According to PBE0-D3(BJ)//ωB97X-D3(BJ), the gas-phase ion-pair formation e⁻ + InH3(OH2) → InH2(OH2)⁺ + H⁻ + e⁻ (remark: not checked against measurements) has a thermochemical threshold at 0 K of 8.20 eV.
According to ωB97M-V//ωB97X-D3(BJ), the reaction ReO2H(g) + e⁻ → ReO2⁻(g) + H(g) (remark: not checked against measurements; a ground state's spin is unsure) has a thermochemical threshold at 0 K of 0.72 eV.
According to r2SCAN-D4//ωB97X-D3(BJ), the gas-phase dissociative electron attachment e⁻ + Ti(CF3)(OMe)3 → Ti(CF3)(OMe)2⁻ (rearranged) + OCH3 (remark: not checked against measurements) has a thermochemical threshold at 0 K of 1.49 eV.
At the CCSD(T)//ωB97X-D3(BJ) level, S⁻ production by DEA to gas-phase WS2 with WS as the neutral fragment (remark: not checked against measurements; a ground state's spin is unsure) shows a thermochemical threshold at 0 K of 3.02 eV.
At the ωB97M-V//ωB97X-D3(BJ) level, the gas-phase dissociative ionization e⁻ + ZnCl(NEt2) → ZnCl + NEt2⁺ (rearranged) + 2 e⁻ (remark: not checked against measurements) shows a thermochemical threshold at 0 K of 8.05 eV.
According to ωB97M-V//ωB97X-D3(BJ), electron-induced dipolar dissociation (DD) of an isolated MgH molecule into Mg⁺ and H⁻ (remark: not checked against measurements) has a thermochemical threshold at 0 K of 8.08 eV.
According to CCSD(T)//ωB97X-D3(BJ), the gas-phase electron-impact dissociative ionization e + MnBr(CO) → MnBr⁺ + CO + 2e (remark: not checked against measurements; spin-contaminated) has a thermochemical threshold at 0 K of 8.18 eV.
According to ωB97M-V//ωB97X-D3(BJ), the electron-induced dipolar dissociation of gaseous CrF5 into F⁻ and CrF4⁺ (remark: not checked against measurements) has a thermochemical threshold at 0 K of 9.86 eV.
At the PBE0-D3(BJ)//ωB97X-D3(BJ) level, the gas-phase ion-pair formation e⁻ + InF3(PMe3) → InF2(PMe3)⁺ + F⁻ + e⁻ (remark: not checked against measurements) shows a thermochemical threshold at 0 K of 8.01 eV.
According to PBE0-D3(BJ)//ωB97X-D3(BJ), the gas-phase dissociative ionization e⁻ + BH3(NMe3) → BH2(NMe3)⁺ + H + 2 e⁻ (remark: not checked against measurements) has a thermochemical threshold at 0 K of 9.41 eV.
According to B2GP-PLYP-D3(BJ)//ωB97X-D3(BJ), the gas-phase dissociative ionization e⁻ + SnCl4(NMe3) → SnCl3(NMe3)⁺ + Cl + 2 e⁻ (remark: not checked against measurements) has a thermochemical threshold at 0 K of 9.78 eV.
According to B2GP-PLYP-D3(BJ)//ωB97X-D3(BJ), the gas-phase dissociative electron attachment e⁻ + GaBr3(NCMe) → GaBr3⁻ + MeCN (NCMe: acetonitrile) (remark: not checked against measurements) has a thermochemical threshold at 0 K of -1.10 eV.